DFT results

tetragonal InNiPd in P4/nmm was studied in SevenNet-0 (machine-learned potential), where its lowest optical phonon at the zone centre (negative if imaginary) equals 30.51 cm⁻¹.
orthorhombic Ge<sub>2</sub>O<sub>6</sub>Zr in C222 (in the unit cell of TiGe<sub>2</sub>O<sub>6</sub>) was studied in DFT (r2SCAN) (remark: doubtful), where its hole mass (harmonic mean over directions) equals 2.650 m_e.
Within DFT-PBEsol, cubic ordered Mg<sub>0.75</sub>Zn<sub>0.25</sub>S in Pm-3m (-2.25% equibiaxial strain in (001)) (remark: without LO-TO splitting) is found to have a highest zone-center phonon frequency of 362 cm-1.
monoclinic ordered MoS<sub>1.75</sub>Se<sub>0.25</sub> in Cm (+0.5% [010] uniaxial strain) was studied in r2SCAN+D3(BJ), where its longest distance from S to its first shell of neighbours equals 2.408 Å and its mean transverse strain equals -0.092 %.
cristobalite-like BO<sub>4</sub>P (-1.5% [110] uniaxial strain) was studied in DFT (r2SCAN) (remark: doubtful), where its hole mass (harmonic mean over directions) equals 3.657 m_e.
rhombohedral F<sub>12</sub>Mn<sub>3</sub>Rb<sub>2</sub>Sn in R-3m was studied in DFT (r2SCAN), where its largest spin moment on one atom equals 4.610 μB.
orthorhombic Mo<sub>2</sub>Nb<sub>3</sub>W<sub>2</sub> in Fmm2 was studied in PET-OMat-S (machine-learned potential), where its volume equals 17 Å³/atom.
R8 Ge (-0.75% equibiaxial strain in (11-20)) was studied in DFT-PBEsol, where its lattice constant c equals 5.816 Å, its density equals 5.921 g/cm³, its mean distance to the nearest neighbour equals 2.477 Å, its shortest distance from Ge to its first shell of neighbours equals 2.475 Å, its longest distance from Ge to its first shell of neighbours equals 2.531 Å and its strain normal to the (11-20) plane equals 0.456 %. In the lab, unstrained Ge (diamond, Fd-3m) shows a density of 5.32 g/cm³ (298 K).